Calculated properties

Formula  Case  Method  Remark  Result
amorphous In-Ga-Zn-O (In:Ga:Zn = 2:1:1)  O atom (bonded to 3 In; 2.84 Å from the defect) at interstitial H (charge -1; as H on metal; nearest metals In at 1.9 Å, In at 2.0 Å, Ga at 3.2 Å, Ga at 3.3 Å and In at 3.3 Å)  r2SCAN  such values missed their lab check; a learned potential made the glass; usually not the lowest form at this charge  ¹⁷O NMR quadrupolar coupling parameter C_Q 5.35 MHz; asymmetry parameter of the nuclear quadrupole interaction 0.08
amorphous In-Ga oxide (In:Ga = 1:1)  O atom (bonded to 1 In and 3 Ga at 1.90 to 2.26 Å), defect-free, quenched sample 1  HSE06 on r2SCAN geometries  such values missed their lab check; a learned potential made the glass  ¹⁷O NMR quadrupolar coupling parameter C_Q -3.62 MHz